## rhombohedral Sb2Te3, Ca incorporated on the Sb sublattice
HSE06 results
d_min(Ca–Te), q = -1: 3.14 Å
off-center displacement of Ca (charge state -1): 0.06 Å